[rev-vdW-DF2//r²SCAN+rVV10] F2 adsorbed on α-quartz SiO2(0001) with 9.7 geminal silanols per nm², coverage 0.70 per nm², intact (remark: the same calculation in r2SCAN+rVV10 missed its lab check; at best metastable, as a reacted form is lower in r2SCAN+rVV10): adsorption energy E_ads (negative = exothermic) = -0.11 eV